{"formula": "PtIrGe2", "sg": "Pmc21, orthorhombic", "case": "+1.6% equibiaxial strain in (001)", "xc": "PBEsol", "maximum first-shell Ir–neighbour separation r_max [Å]": 3.132, "strain along the (001) plane normal [%]": -1.136}
{"formula": "Ti3IrSi4", "sg": "Pm, monoclinic", "case": "+0.5% equibiaxial strain in (001)", "xc": "r2SCAN", "maximum first-shell Ir–neighbour separation r_max [Å]": 2.666, "strain along the (001) plane normal [%]": -0.581}
{"formula": "Ir2PtNiSi4", "sg": "Pm, monoclinic", "case": "-2.4% equibiaxial strain in (100)", "xc": "PBE", "maximum first-shell Ir–neighbour separation r_max [Å]": 2.897, "strain along the (100) plane normal [%]": 2.035}
{"formula": "Ru3Ir5", "sg": "Amm2, orthorhombic", "xc": "r2SCAN", "maximum first-shell Ir–neighbour separation r_max [Å]": 2.739}
{"formula": "WRuIrCo", "sg": "Pmmm, orthorhombic", "xc": "PBEsol", "maximum first-shell Ir–neighbour separation r_max [Å]": 2.670}